Computed values

V_N defect in the interface region of SiO₂ on GaN(11̄00), 0.5 Å into the GaN from interface 1, at a site bonded to 3 Ga + 1 Si, Fermi level at the VBM of GaN, against N2 molecules by HISS (remark: one site in one model; includes a wider rearrangement of the stack; not checked against measurements) → formation energy (charge +2) -0.93 eV, formation energy (charge +1) 0.76 eV
4H-SiC, boron substitutional on carbon complexed with fluorine at an interstitial site, 4H polytype, charge +2, Cs symmetry, local vibrational mode: the highest of 2, mainly a stretch of F-B by HSE06 at r2SCAN's lattice → harmonic wavenumber 1090 cm-1
hexagonal La2O3 (space group P-3m1), Al on La's site next to Zr on La's site, charge -1, C1 symmetry, local vibrational mode: the highest of 4 found about its light atoms, mainly a stretch of O-Al by PBEsol at r2SCAN's lattice (remark: its lab check passed, but had no case like this) → harmonic wavenumber 693 cm-1
alpha-quartz SiO2 (space group P3221), Ge on Si's site next to interstitial Na, net spin 1 μB at charge 0 and 0 μB at charge -1, in a metastable form at charge -1 by HSE06 hybrid DFT (remark: one charge is never the lowest (negative U); such energies were too low in their lab check) → vertical emission energy if radiative (electron capture at charge 0) 0.56 eV, vertical photoionization energy (electron release from charge -1) 4.21 eV, vertical emission energy if radiative (hole capture at charge -1) 3.61 eV, vertical photoionization energy (hole release from charge 0) 7.27 eV
PbF₂ (β polymorph), (111) surface, reaction Pb(acac)* + F* + Hacac(g) → Pb(acac)2* + HF(g) at a top Pb atom (originally bonded to 7 F), 1.35 nm² surface cell by RPBE//r2SCAN+rVV10 (remark: not checked against measurements; a state may be metastable; may include a rearrangement of the surface) → reaction energy of the ligand's uptake 0.41 eV
gas-phase ligand metathesis of dicarbonyl(cyclopentadienyl)ethylruthenium with TiCl₄ giving dicarbonylchloro(cyclopentadienyl)ruthenium and Ti(C₂H₅)Cl₃ by PW6B95-D3(BJ)//ωB97X-D3(BJ) (remark: not checked against measurements) → activation enthalpy at 298 K (from separated reactants, singlet path) 116.6 kJ/mol
amorphous In-Ga oxide (In:Ga = 1:5), O atom (bonded to 3 Ga; 2.27 Å from the defect) at an O vacancy with one H 2.9 Å away (charge -1; as H on metal; the missing O was bonded to 4 Ga; the metals nearest to the vacant site are Ga at 1.4 Å, Ga at 1.5 Å, Ga at 2.4 Å, Ga at 3.5 Å and Ga at 3.8 Å) by LAK on r2SCAN geometries (remark: such values missed their lab check; a learned potential made the glass; metals trap two of the electrons, and in HSE06 such forms are almost never as stable as charge +1) → quadrupole coupling C_Q of ¹⁷O 5.09 MHz
TiAlN2 (space group I41/amd), P migration by the interstitial mechanism, at rest P takes a site of N and pushes that atom out, at the highest saddle for diffusion within the (001) plane, P next to 2 N and 1 Al, host Al displaced off the lattice sites by r2SCAN meta-GGA → Bader charge of P 0.47 e, Bader volume of P 10.8 Å³
gaseous CrO2H(NMe2), name: (dimethylamido)hydridodioxochromium by binary-encounter-Bethe (BEB) theory on G0W0 levels//ωB97X-D3(BJ) (remark: not checked against measurements) → electron-impact ionization rate coefficient (Maxwellian electrons, kT = 2 eV) 2.1e-16 m³/s, electron-impact ionization rate coefficient (Maxwellian electrons, kT = 3 eV) 2.1e-15 m³/s, electron-impact ionization rate coefficient (Maxwellian electrons, kT = 5 eV) 1.6e-14 m³/s, electron-impact ionization rate coefficient (Maxwellian electrons, kT = 10 eV) 9e-14 m³/s
interstitial O in amorphous Ga-Zn oxide (Ga:Zn = 1:2), mean over sites by HSE06 + transition-state theory with r2SCAN prefactors (remark: a learned potential made the glass; not checked against measurements; it may sooner change its charge at most sites; a lower hop is often missed) → log10 of the lowest-barrier hop's rate per second (charge 0, the O-O bond passes to another pair of O, at 100 °C) -7.2, log10 of the lowest-barrier hop's rate per second (charge 0, the O-O bond passes to another pair of O, at 250 °C) -1.4, log10 of the lowest-barrier hop's rate per second (charge 0, the O-O bond passes to another pair of O, at 400 °C) 1.8
cubic GaAs, sulfur substitutional on arsenic complexed with a silicon substitutional on arsenic, charge 0, atom: Si with 4 Ga at 2.37 to 2.39 Å, part of the defect by HSE06 ΔSCF on r2SCAN geometries (remark: such values missed their lab check; one k-point can split like atoms by about 0.3 eV; the frozen core may make Si's shifts 10 to 20% too large) → core-level Si 2p binding-energy shift (relative to Si on Ga's site at charge +1) -2.74 eV
uncovered (110) face of tantalum, Cl atom (bonded to 3 Ta of the surface) of the adsorbed product of the step AlCl3 → AlCl2* + Cl*, 0.81 nm⁻² coverage by PBEsol ΔSCF on r2SCAN+rVV10 geometries (remark: not checked against measurements; the product may have lower forms) → core-level Cl 2p3/2 binding-energy shift (relative to Cl bonded to Al in gaseous AlCl3, after adding the adsorbate-free surface's work function) -1.80 eV